Calculations on In2Au4SbBi (Fmmm) with GGA-PBEsol yield an atomic volume of 23.1 Å³/atom.